Computed values

Interstitial Cu in α-Al2O3 (R-3c) (charge +2, spin 1/2, about Ci symmetry, nucleus: O with 4 Al at 1.91 to 2.07 Å and 1 Cu at 1.93 Å, 1.93 Å from the atom with the most spin, mean of 4 alike) was studied in HSE06, where its isotropic ¹⁷O hyperfine constant A_iso equals -32.1 MHz, its electron–nuclear dipolar coupling constant T for ¹⁷O (A∥ = A_iso + 2T) equals -14.2 MHz, its e²qQ/h for ¹⁷O equals 2.36 MHz, its electric field gradient asymmetry parameter equals 0.63, its local spin population from Voronoi analysis equals 0.073 electrons and its s-projected spin magnetization within the atom's PAW sphere equals 0.004 electrons.
The Zr_Si–Hᵢ complex in quartz (SiO₂) (P3₂21) (charge 0, spin 1/2, about C1 symmetry, nucleus: O with 1 H at 0.98 Å, 1 Si at 1.67 Å and 1 Zr at 2.19 Å, 2.19 Å from the atom with the most spin) was studied in r2SCAN on HSE06 geometries (remark: this charge is never the stable one; in a test radical the isotropic part was over 25% off the all-electron value), where its isotropic ¹⁷O hyperfine constant A_iso equals -97.4 MHz and its electron–nuclear dipolar coupling constant T for ¹⁷O (A∥ = A_iso + 2T) equals -2.05 MHz.
C on O's site in HfO2 (Pca21) (charge -1, spin 1/2, on the O site with 4 Hf at a mean 2.18 Å, about C1 symmetry, nucleus: O with 3 Hf at 2.09 to 2.12 Å, 4.26 Å from the atom with the most spin) was studied in DD-PBE0 on HSE06 geometries (remark: the electron may be partly the host's own), where its isotropic ¹⁷O hyperfine constant A_iso equals -9.72 MHz, its electron–nuclear dipolar coupling constant T for ¹⁷O (A∥ = A_iso + 2T) equals -2.71 MHz, its e²qQ/h for ¹⁷O equals 1.84 MHz and its local spin population from Voronoi analysis equals 0.015 electrons.
The V_Zn–Hᵢ complex in ZnGaInO₄ (P2/m) (Ga and Zn ordered in rows, charge 0, spin 1/2, about C1 symmetry, nucleus: O with 2 Ga at 1.86 to 2.11 Å and 2 Zn at 2.03 Å, 2.69 Å from the atom with the most spin) was studied in DD-PBE0 on HSE06 geometries (remark: this charge is never the stable one), where its isotropic ¹⁷O hyperfine constant A_iso equals -3.18 MHz, its electron–nuclear dipolar coupling constant T for ¹⁷O (A∥ = A_iso + 2T) equals -6.74 MHz, its e²qQ/h for ¹⁷O equals -2.72 MHz and its local spin population from Voronoi analysis equals 0.034 electrons.